Rh5GaP (space group P4/mmm)
functional: PBEsol
DOS near EF (about ±0.2 eV): 0.756 states/eV per atom
isotropic shear modulus μ (Hill approximation): 92.61 GPa
polycrystalline Young's modulus (Hill): 246.8 GPa
elastic tensor component C11: 340.6 GPa
elastic tensor component C12: 194.9 GPa
elastic tensor component C13: 198.4 GPa

Hf3VCo4 (space group P4/mmm), -2% biaxial strain in the (001) plane
functional: PBEsol
DOS near EF (about ±0.2 eV): 1.135 states/eV per atom
DOS spin polarization near EF: 8.16 %
largest local spin magnetic moment μ_spin: 0.854 Bohr magnetons
ΔE vs. the undeformed cell: 0.562 meV atom⁻¹
average in-plane stress (tensile positive): -0.337 GPa

PdNiIn2Bi (space group P3m1), +2.25% biaxial strain in the (10-10) plane, other dimensions held
functional: r²SCAN
DOS near EF (about ±0.2 eV): 0.497 states/eV per atom
average in-plane stress (tensile positive): 3.463 GPa

CoNiSn (space group F-43m)
functional: LDA
remark: not the ground state
DOS near EF (about ±0.2 eV): 1.912 states/eV per atom
average Fermi velocity: 1.711 10⁵ m/s
DOS spin polarization near EF: -68.03 %
largest local spin magnetic moment μ_spin: 1.146 Bohr magnetons